Computed values

We ran GGA-PBEsol on BaSrMn2O6 in P-6m2 (remark: not the ground state; doubtful: the cell and its end members may not have kept one structure) and found that its enthalpy of mixing ΔH_mix from the P63/mmc end members BaMnO3 and SrMnO3 is 11.01 meV/atom.